DFT results

SevenNet-l3i5 (machine-learned potential) predicts that rock-salt TiN (Fm-3m) has a B0 of 290 GPa. As measured, TiN (Fm-3m) has a bulk modulus of 270 GPa (polycrystal, 298 K).
DFT (PBEsol) predicts that Fe4HfGe6 (I-42m) has a B0 of 169 GPa.
MACE-MPA-0 (machine-learned potential) predicts that MoSrF6 (Fm-3m) has a B0 of 49 GPa.
EAM (force field) gives CuAu4 (I4/mmm) a B0 of 154 GPa.